Calculated properties

1. Ba₅Mo₃S₁₁ (No. 39): r2SCAN+rVV10, with faces that a learned potential relaxed and DFT didn't energy of formation of a 5 nm nanocrystal based on surface slabs optimised with an ML potential instead of DFT -1.584 eV/atom
2. Li₂CaTiO₄ (No. 62): r²SCAN ΔHf -2.93 eV/atom
3. TaNi (Pmma), (111) surface: r²SCAN surface energy γ 2.46 J/m^2
4. TiPtGa(0001) surface (No. 194): RPBE ΔE_O (RPBE) -1.09 eV